formula & space group & method & mean distance from the Sr site to its 4 nearest neighbours [Å] \\
\hline
C4 N4 Pb1 S4 Sr1 & #5 & HSE06 & 2.674 \\